Calculated properties

the study of adsorption in HSE06 (starting from r2SCAN's structures) gives β-Y2Si2O7 (110) (slab: large) a ΔE_ads(OH) at the HSE06 level of 1.86 eV.